Calculations on a free-standing (111) film of 6 cation layers cut from polar orthorhombic (Pca21) ZrO2 (polar axis c, with 1 × (OH⁻ added on the positive face and H⁺ added on the negative face), doped with 1 Si for Zr per 46 Å² cell, dopants in the outermost cation layer at the polarization's positive face) with PBEsol on r²SCAN+rVV10 geometries (remark: not checked against measurements) yield a Si solution energy E$_{sol}$ (α-cristobalite as source, monoclinic ZrO$_{2}$ as by-product) of 0.564 eV per Si.
Calculations on a Pca2_1 HfO$_{2}$ (111) slab in vacuum (6 cation layers) (polar axis c, with 1 × (OH⁻ added on the positive face and H⁺ added on the negative face), doped with 1 Si for Hf per 45 Å² cell, dopants in the middle layers) with r²SCAN on r²SCAN+rVV10 geometries (remark: not checked against measurements) yield a Si solution energy E$_{sol}$ (α-cristobalite as source, monoclinic HfO$_{2}$ as by-product) of 2.282 eV per Si.
With PBEsol on r²SCAN+rVV10 geometries, we obtain for a slab model of the tetragonal Hf$_{0.5}$Zr$_{0.5}$O$_{2}$ (101) surface (P42/nmc, free-standing, 6 cation layers) (indexed on a 3.6 × 3.6 × 5.2 Å cell, Hf and Zr in alternate planes, with 2 H2O taken up on each face, doped with 1 Si for Hf per 45 Å² cell, dopants in the second cation layer at the face with the higher vacuum level before doping) (remark: not checked against measurements) a Si solution energy E$_{sol}$ (α-cristobalite as source, monoclinic HfO$_{2}$ as by-product) of 0.442 eV per Si.